First-principles data

formula, space group, system, functional, density of electronic states g(E) within roughly 0.4 eV on either side of the Fermi level [states/eV per atom]
Ta5Mo3, I4mm, -, r2SCAN, 0.858
Cu2Al3, "P-3m1, no. 164", "As atom occupying a Cu lattice site (As(Cu)), 1 out of 12", optB88-vdW, 0.288